- AsSe2S3F in P1: rVV10 nearest-neighbor distance averaged over Se atoms 2.265 Å